Computed values

Compound	Symmetry	Method	Volume [Å³ per atom]
CdMg2Zn2O5	C2	DFT (r2SCAN)	12.6
Au13Cu2	No. 2	EAM (force field)	16.0
Zn3Cd3S4Se2	No. 1	Stillinger-Weber (force field)	23.2
CeRu4Sn6	No. 121	DFT-PBEsol	20.7
Mg2CdO3	No. 10	hybrid DFT (HSE06)	10.8
Fe5Sb3As	No. 44	DFT (r2SCAN)	16.7
MgZn3Se2Te2	No. 35	B1WC	25.9
InGa3AsSb3	Cm	DFT (r2SCAN)	23.4